Computed values

When Ta₃W₂Mo₃(1 0 0) (Immm, no. 71) (4.8 Å slab) is calculated with BLYP, the density of states within about 0.2 eV of the Fermi energy is 1.256 states/eV per atom.
We ran PBEsol on CoAuAgSn₂(112̄0) (P3m1, no. 156) (4.3 Å slab) and found that its density of states within about 0.2 eV of the Fermi energy is 0.599 states/eV per atom and its largest atomic spin magnetic moment is 0.138 Bohr magnetons.